Calculated properties

Formula	System	Method	Remark	¹¹⁵In isotropic hyperfine constant [MHz]	Anisotropic ¹¹⁵In hyperfine interaction constant b (A∥ = a + 2b) [MHz]
bixbyite indium oxide	vacancy–molybdenum complex (V_In–Mo_In), charge +1, spin 1/2, on the In site with 6 O at a mean 2.18 Å and the In site with 6 O at a mean 2.19 Å, about C1 symmetry, nucleus: In with 6 O at 2.13 to 2.22 Å, 4.16 Å from the atom with the most spin	DD-PBE0 on HSE06 geometries	this charge is never the stable one; the isotropic part lacks core polarization	-17.7	0.76